First-principles data

Q: What does mBEEF give for La$_6$AuGa (C2/m, No. 12)?
A: The N(E) within ~0.4 eV of E$_F$ is 0.975 states/eV per atom.

Task: estimate the HSE06 result for a (100) film of CaPd4In2 (about 12 Å thick (on the ordered crystal's own axes)).
Answer: workfunction 3.47 eV

Task: estimate the HSE06 result for the (010) face of MgMnZn$_6$ (Amm2, No. 38) (4.1 Å film) (remark: doubtful).
Answer: spin polarization around the Fermi energy 2.29 %

Task: estimate the r2SCAN result for a Lu atom occupying a Ta lattice site in beta-TaNO (P2$_1$/c, No. 14) (6.25% Lu).
Answer: lattice parameter a 5.018 Å, unit-cell edge length b 5.037 Å, unit cell dimension c 5.216 Å, mean dopant–neighbour distance over the 7 closest atoms 2.235 Å and volume change per atom 1.586 %

Task: estimate the r2SCAN result for a neutral Nb vacancy in HfNb2TiO8 (C2) (36-atom cell).
Answer: avg. 1NN radial relaxation around the defect (+ outward, − inward) 0.235 Å and maximum displacement of a host atom from its unrelaxed position 0.488 Å

Task: estimate the r2SCAN result for a Pb atom occupying an Ag lattice site in AgGaTe$_2$ (P$\bar{4}$m2, No. 115) (1 in 8).
Answer: substitutional energy 0.88 eV

Task: estimate the HSE06 result for the (010) face of Ti$_3$Ir (Immm, No. 71) (8.8 Å film).
Answer: computed band gap 0.00 eV
Experimentally, bulk Ti3Ir (A15, Pm-3n) has a band gap of 0 eV (a metal, no gap).

Task: estimate the HSE06 result for Mg2HfTi3O10 (Cm) (remark: doubtful: it includes the strain energy of another functional's geometry).
Answer: mixing energy relative to MgTi$_2$O$_5$ and MgHf$_2$O$_5$ in the Cmcm structure 13.25 meV/atom